Task: estimate the MACE-MPA-0 (machine-learned potential) result for PrMnTiSn₂ (No. 119).
Answer: formation enthalpy -0.37 eV atom⁻¹

Task: estimate the r²SCAN result for LaSiBi₂ (No. 123).
Answer: formation enthalpy -0.31 eV atom⁻¹